Computed values

DFT (LDA) gives SnSi6C7 (space group #160) (under biaxial strain of -2% in the (0001) plane) a calculated VBM–CBM gap of 0.4 eV.
DFT (LDA) predicts that ZrSn3Se8 (space group #164) (remark: doubtful: it includes the strain energy of another functional's geometry) has a ΔHf of -0.5 eV per atom.
DFT-HSE06 gives rock-salt YN (space group #225) a calculated VBM–CBM gap of 1.1 eV. Experimentally, it has a band gap of 1.5 eV.
DFT-PBEsol gives In2PSb (space group #166) a density of states N(E) averaged over approximately EF ± 0.2 eV of 0.492 states/eV per atom and a mean Fermi velocity ⟨vF⟩ of 7.872 10⁵ m/s.